Computed values

Crystal	Space group	System	Method	Remark	Formation energy [eV]
cobalt diarsenide	P1̄, no. 2	neutral arsenic antisite on the cobalt site, supercell size: 36 atoms, chemical potential limit: Co-rich	revPBE	doubtful: it includes the strain energy of another functional's geometry	4.20
magnesium metasilicate	C2/m, no. 12	neutral oxygen vacancy (next to 1 Mg and 2 Si), 30 atoms per supercell, pure elements as reference	revPBE	doubtful: it includes the strain energy of another functional's geometry	6.09
TeSe	C2, no. 5	neutral interstitial hydrogen atom, supercell size: 36 atoms, chemical potential limit: Se-rich	PBE+D3	doubtful: it includes the strain energy of another functional's geometry	0.69
cubic zinc telluride	-	neutral tellurium vacancy, supercell size: 32 atoms, chemical potential limit: Te-rich	r2SCAN	-	3.46
CsVBr₃	P6₃/mmc, no. 194	neutral cesium vacancy, 30 atoms per supercell, pure elements as reference	PBEsol	not the ground state	1.90
δ-molybdenum mononitride	P6₃mc, no. 186	neutral nitrogen vacancy (site 2 of 2), supercell size: 32 atoms, chemical potential limit: Mo-rich	PBEsol	-	0.79
selenium	P3₁21, no. 152	neutral lattice vacancy, 27 atoms per supercell, pure elements as reference	PBE+D3	doubtful: it includes the strain energy of another functional's geometry	1.19
Be3ZnO4	I-42m	neutral Zn vacancy, under +0.5% of biaxial strain in the (001) plane, 32-atom cell, from the pure elements	SCAN	doubtful: it includes the strain energy of another functional's geometry	5.16
Sn₃GeO₈	Immm, no. 71	neutral germanium antisite on the tin site (site 2 of 2), 24 atoms per supercell, pure elements as reference	SevenNet-l3i5 (machine-learned potential)	-	0.55
boron nitride	P6̄m2, no. 187	neutral native boron interstitial, supercell size: 48 atoms, chemical potential limit: N-rich	rVV10	-	8.69
A15 V₃Ir	Pm3̄n, no. 223	neutral vanadium vacancy, supercell size: 32 atoms, chemical potential limit: V-rich	PET-OMat-S (machine-learned potential)	-	3.08
Sr₂ZrTiO₆	I4/m, no. 87	neutral strontium vacancy, 40 atoms per supercell, pure elements as reference	MACE-MPA-0+D3(BJ) (machine-learned potential)	-	8.02
Ta3V	P2/m	neutral Ta vacancy (14-fold site), under -0.8% of biaxial strain in the (001) plane ({211} on the underlying cubic axes), 32-atom cell, Ta-rich	SevenNet-0 (machine-learned potential)	-	2.10
Ga₃AlAsSb₃	R3m, no. 160	neutral antimony antisite on the arsenic site, 32 atoms per supercell, pure elements as reference	rev-vdW-DF2	doubtful: it includes the strain energy of another functional's geometry	0.58
Sn₃Ge₅	P3m1, no. 156	neutral tin vacancy (next to 4 Sn), supercell size: 32 atoms, chemical potential limit: Sn-rich	r2SCAN	doubtful: it includes the strain energy of another functional's geometry	1.35
Hf₃S₂Se₃Te	P3m1, no. 156	neutral tellurium vacancy, 36 atoms per supercell, pure elements as reference	rev-vdW-DF2	doubtful: it includes the strain energy of another functional's geometry	2.94